According to HSE, LiPbAt3 (P3m1) has a calculated band gap E_g of 2.09 eV.

At the HSE level, InAgSrP₂ (P3m1, no. 156) shows a calculated band gap E_g of 0.00 eV.